First-principles data

Formula & Space group & Theory & Calculated smallest valence-to-conduction band separation at the same k-point [eV] \\
\hline
ZnSeO3 (zinc selenite) & Pbca & r2SCANh & 5.60 \\